Ca3Au (space group Cmcm) by r2SCAN → average Bader volume of Ca 23.8 Å^3, average Bader volume of Au 60.7 Å^3
NiPdO3 (space group R-3) by r2SCAN+U → average Bader volume of Ni 8.8 Å^3, average Bader volume of Pd 10.9 Å^3, average Bader volume of O 10.6 Å^3
cubic HfZrNiRh (space group No. 216) by r2SCAN → average Bader volume of Hf 14.1 Å^3, average Bader volume of Zr 13.7 Å^3, average Bader volume of Ni 17.1 Å^3, average Bader volume of Rh 22.4 Å^3
K3WBr2Cl6 (space group C2/m) by r2SCAN+U+rVV10 → average Bader volume of K 22.5 Å^3, average Bader volume of W 11.6 Å^3, average Bader volume of Br 49.8 Å^3, average Bader volume of Cl 30.3 Å^3